First-principles data

r²SCAN+rVV10 predicts that CsCl-type PdAl ((001)-plane biaxial strain: -1.2%) (remark: doubtful: the k-mesh, or the interpolation on it, may be too coarse) has a volume of 14.0 Å³/atom. r²SCAN predicts that Ba2CuNiGe6 in Amm2 (at 8 GPa) has a volume of 18.9 Å³/atom. PBEsol+U predicts that BaCa2ZnO4 in Cmmm has a volume of 14.0 Å³/atom. MACE-MPA-0 (machine-learned potential) gives orthorhombic Mn2SnSi in Cmmm, orthorhombic (remark: doubtful: it relaxed to a cell whose proportions differ from the given one's by over 8%) a volume of 15.1 Å³/atom. r²SCAN predicts that monoclinic Ba2Cu2Cd2S5 in C2/m, monoclinic has a volume of 23.2 Å³/atom. PBEsol predicts that rhombohedral K2ZnGeCl6 in R3, rhombohedral ((10-10)-plane biaxial strain: -1.5%) has a volume of 30.4 Å³/atom. r²SCAN predicts that CaScNi2As2 in P-3m1 has a volume of 17.6 Å³/atom. PET-MAD-S 1.6+D3(BJ) (machine-learned potential) gives Mg2Cd2HgSeTe4 in Cm (-3% biaxial strain in the (010) plane) a volume of 31.7 Å³/atom. MS-PBEl gives Hf6NiGe2 in P-62m (+1% uniaxial strain along [0001]) a volume of 18.7 Å³/atom. PET-OMat-S+D3(BJ) (machine-learned potential) gives rhombohedral Mg3ZnSe2Te2 in R3m, rhombohedral a volume of 28.2 Å³/atom. PET-OMat-S (machine-learned potential) predicts that rhombohedral KSbTe2 in R3m, rhombohedral has a volume of 36.8 Å³/atom. LDA predicts that Sc2Ge in P-3m1 has a volume of 23.3 Å³/atom. PET-OMAD-S (machine-learned potential) gives rhombohedral LaAuO2 in R-3m, rhombohedral (at 8 gigapascals) (remark: doubtful: it relaxed to a cell whose proportions differ from the given one's by over 8%) a volume of 17.6 Å³/atom. r²SCAN predicts that Ca2CdTe2S in Immm has a volume of 28.4 Å³/atom. vdW-DF3-opt1 predicts that monoclinic HfZr2BC in C2/c, monoclinic has a volume of 15.9 Å³/atom. r²SCAN gives tetragonal Hg2GeSiAs4 in I-4, tetragonal (-2% strain applied along the [001] axis) a volume of 24.6 Å³/atom.